We ran DFT (r2SCAN) on zincblende mercury selenide (temperature: 300) and found that its zero-doping thermoelectric power at 300 K common to the two scattering models is -51 μV/K.